Computed values

formula, symmetry, system, theory, result
orthorhombic ordered InAs₀.₇₅Sb₀.₂₅, #25, "neutral F interstitial defect, simulation box of 32 atoms", r2SCAN meta-GGA, calculated energy separation between the highest filled and lowest empty states 0.000 eV
orthorhombic SrSnO₃, #20, "neutral Sr vacancy (5-fold site), simulation box of 40 atoms", DD-r²SCANH, calculated energy separation between the highest filled and lowest empty states 3.606 eV; net spin magnetic moment per cell 2 μB; maximum spin magnetic moment on a single atom 0.595 μB
triclinic KCl₃, #2, "Te replacing Cl (4-fold site), substitution level 1/24", DD-r²SCANH, calculated energy separation between the highest filled and lowest empty states 3.211 eV; net spin magnetic moment per cell 1 μB; maximum spin magnetic moment on a single atom 0.615 μB
TaRu2In, P4/mmm, "Tl substituting for In, 1 in 8", MS1, calculated energy separation between the highest filled and lowest empty states 0.000 eV
tetragonal Cu₂CdGeTe₄, #121, "Mn replacing Cd, substitution level 1/5", r2SCAN meta-GGA, calculated energy separation between the highest filled and lowest empty states 0.137 eV
orthorhombic Cd₂Hg₂STe₃, #25, -, PBEsol+D3(BJ), calculated energy separation between the highest filled and lowest empty states 0.000 eV
trigonal Sn₃PtS₃Se₅, #156, -, rVV10, calculated energy separation between the highest filled and lowest empty states 0.029 eV
monoclinic NiSb₁₅Te₁₂, #8, -, HSE06 hybrid DFT, calculated energy separation between the highest filled and lowest empty states 0.000 eV